First-principles data

Ni2PtMn (P4/mmm, no. 123), at the lattice parameters of MnPtPd2 by PBEsol+SOC -> density of states within about 0.2 eV of the Fermi level 0.991 states/eV per atom, largest spin moment on one atom 3.640 μB, largest orbital moment on one atom, in size 0.043 μB
Ba6TiO8 (Fm-3m) by r2SCAN -> formation energy -2.9 eV/atom
GeSi5 (C222), +3% biaxial strain in the (001) plane, other dimensions held by rSCAN -> hole mass (harmonic mean over directions) 0.192 m_e, energy relative to the unstrained cell 23.83 meV/atom, mean in-plane stress, positive in tension 5.814 GPa
Na3Cs3Sb2 (P3m1, no. 156) by MACE-MPA-0 (machine-learned potential) -> volume 46 Å³/atom
H8N2ClF (F-43m, no. 216), under 2.5 GPa pressure by HSE06 -> calculated smallest direct gap 7.525 eV
HgAgKS2 (C2/m, no. 12), biaxially strained by +1.5% in the (010) plane by HSE06 -> calculated band gap 1.2 eV
Ru2MoNb3 (P4/mmm, no. 123), biaxially strained by -1% in the (001) plane by MACE-MPA-0 (machine-learned potential) -> volume 16 Å³/atom
NiLa (Cmcm, no. 63), biaxially strained by -1% in the (001) plane by PBEsol -> volume 22 Å³/atom
Pb2CaS3 (I4/mmm, no. 139) by PBEsol -> bulk modulus 60 GPa
C5H4N2O3Se2 (P-1) by r²SCAN+D4 -> hole mass (harmonic mean over directions) 2.254 m_e
Ti2Hg3Rb2S8 (P-1, no. 2) by PBEsol -> transverse speed of sound in a polycrystal 1.117 km/s, elastic Debye temperature 125.7 K
NbCoMnSi2 (I-4m2, no. 119), at the lattice parameters of MnCoZrSi2 by r2SCAN -> density of states within about 0.2 eV of the Fermi level 0.485 states/eV per atom, spin polarisation near the Fermi level -31.49 %, largest spin moment on one atom 3.218 μB